formula	symmetry	theory	result
Mg7TiH16	Fm-3m	r²SCAN	elastic constant C11 177 GPa; elastic constant C12 14.2 GPa; elastic constant C44 17.8 GPa
Ni5Te2O12	C2, no. 5	r2SCAN+U	elastic constant C44 39.9 GPa; elastic constant C55 58.0 GPa; elastic constant C66 75.0 GPa; elastic constant C15 -2.1 GPa; elastic constant C25 -0.6 GPa; elastic constant C35 -7.1 GPa
BaAl2	Imma, no. 74	r²SCAN	elastic constant C11 80.6 GPa; elastic constant C12 17.9 GPa; elastic constant C13 17.2 GPa; elastic constant C22 95.0 GPa; elastic constant C23 29.1 GPa; elastic constant C33 49.6 GPa
InBi4	C2/m, no. 12	r2SCAN+rVV10	elastic constant C46 2.0 GPa
NdMo6Se8	R-3, no. 148	r²SCAN	elastic constant C11 108 GPa; elastic constant C12 47.4 GPa; elastic constant C13 51.4 GPa; elastic constant C33 203 GPa; elastic constant C44 42.8 GPa; elastic constant C14 6.7 GPa
Ba3Fe2TeO9	P63mc, no. 186	r2SCAN+U	elastic constant C11 211 GPa; elastic constant C12 90.6 GPa; elastic constant C13 61.6 GPa; elastic constant C33 250 GPa; elastic constant C44 44.4 GPa
PdAu5	Cmmm, no. 65	r²SCAN	elastic constant C11 179 GPa; elastic constant C12 149 GPa; elastic constant C13 141 GPa; elastic constant C22 177 GPa; elastic constant C23 153 GPa; elastic constant C33 182 GPa
Pd3Zn	I4/mmm	r²SCAN	elastic constant C11 191 GPa; elastic constant C12 159 GPa; elastic constant C13 156 GPa; elastic constant C33 205 GPa; elastic constant C44 74.0 GPa; elastic constant C66 56.4 GPa
YSe	P63/mmc	r²SCAN	elastic constant C11 125 GPa; elastic constant C12 53.0 GPa; elastic constant C13 66.3 GPa; elastic constant C33 132 GPa; elastic constant C44 69.6 GPa
Li4UO5	I4/m, no. 87	r²SCAN	elastic constant C11 150 GPa; elastic constant C12 41.9 GPa; elastic constant C13 54.1 GPa; elastic constant C33 198 GPa; elastic constant C44 63.6 GPa; elastic constant C66 51.6 GPa
La3Au8Al3	C2/m, no. 12	r²SCAN	elastic constant C11 111 GPa; elastic constant C12 84.3 GPa; elastic constant C13 67.3 GPa; elastic constant C22 161 GPa; elastic constant C23 80.6 GPa; elastic constant C33 151 GPa
Ru2PtAl3	Cmmm, no. 65	r²SCAN	elastic constant C11 387 GPa; elastic constant C12 146 GPa; elastic constant C13 144 GPa; elastic constant C22 379 GPa; elastic constant C23 142 GPa; elastic constant C33 356 GPa
Ca2MnPt7P3	I-4m2, no. 119	r²SCAN	elastic constant C11 235 GPa; elastic constant C12 118 GPa; elastic constant C13 130 GPa; elastic constant C33 244 GPa; elastic constant C44 58.2 GPa; elastic constant C66 55.3 GPa
rock salt lanthanum monoxide	-	r²SCAN	elastic constant C11 264 GPa; elastic constant C12 70.2 GPa; elastic constant C44 50.7 GPa
LaAu2Sn	Fm-3m, no. 225	r²SCAN	elastic constant C11 104 GPa; elastic constant C12 76.4 GPa; elastic constant C44 17.5 GPa
NiRh3Ga	Cmcm, no. 63	r²SCAN	elastic constant C44 142 GPa; elastic constant C55 113 GPa; elastic constant C66 141 GPa